Simulation summary

compound & system & theory & remark & result \\
\hline
N2H4 adsorbed on fluorinated monoclinic ZrO2(-111), with 18.0 F per nm² & coverage 0.75 per nm², intact & r2SCAN+rVV10 & the surface is metastable, as it has a lower form; a bond of the surface opens & shortest adsorbate–surface N–Zr distance 2.38 Å; minimum H-bond length, adsorbate N-H···F (H···acceptor distance) 1.95 Å; largest Δr(N–N) upon adsorption 0.016 Å; largest Δd(N-H) on adsorption 0.008 Å \\
pyridine on the bare ZrN(100) surface & coverage 0.73 per nm², intact & vdW-DF2 & - & shortest adsorbate–surface N–Zr distance 2.25 Å \\